Calculated properties

crystal; space group; system; theory; remark; result
Mg3CoRh2Sn3; P-62m; -; r2SCAN with spin–orbit coupling; -; "magneto-crystalline anisotropy energy density K_MCA 0.32 MJ/m³; magnetic anisotropy energy (MAE) 0.31 meV per magnetic atom"
tetragonal platinum manganese; P4/mmm, no. 123; -; r2SCAN with spin–orbit coupling; -; "orbital contribution to the Mn magnetic moment with spins oriented along the c axis 0.026 μ_B; Mn orbital moment for magnetization along [110] 0.020 μ_B"
Mo5Cr3; Cmmm; -; DFT-r2SCAN; -; "Curie temperature 557 K; TMF 605 K; TCW 605 K; magnon bandwidth W 432 meV"
trigonal S4Te2W3; P3m1, no. 156; -; r2SCAN+rVV10; -; calculated band gap Eg 0.00 eV
Cmcm Nb2B3 (010)/Cc BiScO3 (010); -; -; r2SCAN+rVV10; -; potential step due to the interface dipole 0.29 eV
monoclinic Au2Cs2Se3; C2/c, no. 15; -; r2SCAN+rVV10; -; "electric field gradient (EFG) Vzz at gold nuclei -51.1 ×10²¹ V/m²; Au quadrupolar asymmetry parameter ηQ 0.07"
Cu2Ga2Te3S; C2; V on Cu's site; DD-RSH-CAM; -; "(+/0) thermodynamic transition level above the valence band edge 1.72 eV; (+/0) thermodynamic transition level below the conduction band edge 0.09 eV"
monoclinic trilithium niobate; P2/c, no. 13; antisite Li on the Nb sublattice (LiNb), growth conditions giving the lowest defect formation energy; r2SCAN with HSE06 band edges; -; "charge-state -3 formation energy (EF at the VB maximum) 11.08 eV; charge-state -4 formation energy (EF at the VB maximum) 14.11 eV"
orthorhombic BeMgTe2; Pmn2_1, no. 31; -; r2SCAN and r2SCAN+rVV10; signs depend on the cell's orientation; "electro-optic tensor element r51 0.09 pm/V; electro-optic tensor element r13 0.09 pm/V"
hexagonal AuHfZn; P-6m2, no. 187; -; DFT-r2SCAN; -; "electric field gradient (EFG) Vzz at hafnium nuclei -14.8 ×10²¹ V/m²; absolute value of the nuclear quadrupole coupling constant of hafnium 1209 MHz; maximum hafnium nuclear quadrupole resonance (NQR) frequency 259 MHz; electric field gradient (EFG) Vzz at gold nuclei 30.9 ×10²¹ V/m²; Au quadrupolar asymmetry parameter ηQ 0.00"
LaAuO2; Immm; 197Au Mössbauer spectrum; DFT-r2SCAN; -; "QS(Au) -4.67 mm/s; electric field gradient (EFG) Vzz at gold nuclei -42.0 ×10²¹ V/m²; Au quadrupolar asymmetry parameter ηQ 0.55"
beta-bismuth orthoniobate; -; Sn substitutional on Bi (SnBi), most favourable growth environment for this defect, position 2i, (x, y, z) = (0.22, 0.17, 0.13); r2SCAN with HSE06 band edges; -; formation energy with the Fermi level at midgap 0.40 eV